According to vdW-DF2, Mg$_{2}$PtCu$_{3}$ [R$\bar{3}$m] has a density of states within about 0.4 eV of the Fermi level of 0.284 states/eV per atom.
At the LDA level, MnP-type PdGe [Pnma] shows a density of states within about 0.4 eV of the Fermi level of 0.281 states/eV per atom.
According to PBEsol+SOC, diniobium carbide [P$\bar{3}$m1] has a density of states within about 0.4 eV of the Fermi level of 0.521 states/eV per atom.
At the HSE06 level, CoCuAuNi$_{2}$ [P4mm] (superlattice with a 1 + 1 repeat) shows a density of states within about 0.4 eV of the Fermi level of 0.354 states/eV per atom, a spin polarisation near the Fermi level of -38.82 % and a largest spin moment on one atom of 2.228 μB.
At the r²SCAN level, ordered Y$_{3}$Hf$_{0.5}$Ti$_{0.5}$O [Pmma] (superlattice with a 2 + 2 repeat) (remark: doubtful: the cells may be in different spin or electronic states, so their differences needn't come from the stated change) shows a density of states within about 0.4 eV of the Fermi level of 1.125 states/eV per atom.
According to r²SCAN, PdSn$_{4}$ [Ccce] has a density of states within about 0.4 eV of the Fermi level of 0.370 states/eV per atom.
At the BEEF-vdW level, ordered ZrS$_{1.25}$Se$_{0.5}$Te$_{0.25}$ [P3m1] shows a density of states within about 0.4 eV of the Fermi level of 0.262 states/eV per atom.
According to PBEsol, ordered ScTa$_{0.5}$Nb$_{0.5}$N$_{2}$ [R3m] (superlattice with a 2 + 2 repeat) has a density of states within about 0.4 eV of the Fermi level of 0.103 states/eV per atom.
At the BLYP level, Hf$_{2}$Ti$_{2}$In [Pmmm] (superlattice with a 1 + 1 repeat) shows a density of states within about 0.4 eV of the Fermi level of 1.291 states/eV per atom.
At the r2SCAN-L level, ZrNbCN [Pmma] shows a density of states within about 0.4 eV of the Fermi level of 0.310 states/eV per atom.
At the r²SCAN level, HfTaTeSSe2 [Pm] (1 + 1 superlattice) shows a density of states within about 0.4 eV of the Fermi level of 0.428 states/eV per atom.
At the LDA level, Ba$_{2}$ZrNbO$_{6}$ [Pmma] (superlattice with a 2 + 2 repeat) shows a density of states within about 0.4 eV of the Fermi level of 0.161 states/eV per atom.